Task: estimate the DFT-HSE06 result for CdZnCe (space group P-62m).
Answer: computed band gap 0.00 eV